Task: estimate the HSE03 result for orthorhombic SrSn2Se3 (space group #71).
Answer: theoretical energy gap 0.88 eV

Q: What does rVV10 give for rhombohedral MoS2 (space group #166) (at the lattice parameters of HfS2) (remark: doubtful)?
A: The near-Fermi-level density of states (DOS, window half-width ≈ 0.2 eV) is 0.956 states/eV per atom and the largest atomic spin magnetic moment is 1.603 μ_B.

Q: What does HSE03 give for tetragonal MoWPt8 (space group #83)?
A: The near-Fermi-level density of states (DOS, window half-width ≈ 0.4 eV) is 0.687 states/eV per atom, the frequency of the highest optical mode at Γ in the computed cell is 190.6 1/cm and the mixing enthalpy with respect to I4/m MoPt4 and I4/m WPt4 is 0.075 meV per atom.

Task: estimate the r2SCAN result for tetragonal Ca2LaSc (space group #99).
Answer: calculated density 2.985 g/cc, average nearest-neighbour interatomic distance 3.536 Å, lattice parameter a 3.857 Å, c lattice constant 9.871 Å and mean distance d_avg of the 12 nearest atoms from the Sc site 3.587 Å